We ran rVV10 on GaSBr [Pmmn, orthorhombic] (remark: doubtful) and found that its electron effective mass is 0.64 electron masses.
When Ti5S8 [C2/m, monoclinic] is calculated with r2SCAN, the lattice constant a is 11.54 Å, the lattice constant b is 6.881 Å, the lattice constant c is 8.233 Å, the density is 3.491 g/cm³, the mean distance to the nearest neighbour is 2.421 Å and the β of the conventional cell is 133.8 °.